Simulation summary

Zn2Au2Ni, thin film exposing the (001) face, ca. 11 Å thick, in the ordered crystal's own setting, outermost Zn sites occupied by Mg; PBEsol; mean NN distance 2.573 Å; z_max − z_min of the atomic positions 9.227 Å; substituent–host NN distance in the slab 2.638 Å
Sn2Zr3Se8 [C2/m], (110) surface, 13.3 Å film; HSE06; mean NN distance 2.637 Å; geometric slab thickness excluding atomic radii 11.36 Å; shortest interatomic distance 2.521 Å
(110) Ga2GeSe surface [I-42d], 10.1 Å thick; HSE06; mean NN distance 2.460 Å; geometric slab thickness excluding atomic radii 9.061 Å; shortest interatomic distance 2.419 Å
(001) InRhLa4 surface [C2/c], 8.4 Å thick; r²SCAN; mean NN distance 2.895 Å; geometric slab thickness excluding atomic radii 7.657 Å; shortest interatomic distance 2.686 Å
Ga2TeS [P-3m1], sheet, 4 layers; HSE06+D3; mean NN distance 2.468 Å; z_max − z_min of the atomic positions 29.79 Å; mean layer spacing 8.412 Å
(110) GaPdCaSr surface [Amm2], 10.7 Å thick; r²SCAN; mean NN distance 2.780 Å; geometric slab thickness excluding atomic radii 9.472 Å; shortest interatomic distance 2.474 Å
(001) CdNaAs surface [Pnma], 16.0 Å thick; r²SCAN; mean NN distance 2.784 Å; geometric slab thickness excluding atomic radii 14.95 Å; shortest interatomic distance 2.611 Å
(11-20) ZnCoIr2 surface [R3m], 4.0 Å thick; PBEsol; mean NN distance 2.465 Å; geometric slab thickness excluding atomic radii 2.831 Å; shortest interatomic distance 2.267 Å
(100) NiLaAs2 surface [P4/nmm], 9.9 Å thick; r²SCAN; mean NN distance 2.596 Å; geometric slab thickness excluding atomic radii 8.277 Å; shortest interatomic distance 2.237 Å
(001) Sr8N4O surface [F-43m], 16.2 Å thick; r²SCAN; mean NN distance 2.524 Å; geometric slab thickness excluding atomic radii 13.67 Å; shortest interatomic distance 2.424 Å
(110) Ga2Co3 surface [P4/mmm], 5.9 Å thick; PBEsol; mean NN distance 2.389 Å; geometric slab thickness excluding atomic radii 4.431 Å; shortest interatomic distance 2.301 Å
MgSc2Mn [P4/mmm], (110) surface, 4.5 Å film; PBEsol; mean NN distance 2.596 Å; geometric slab thickness excluding atomic radii 2.417 Å; shortest interatomic distance 2.463 Å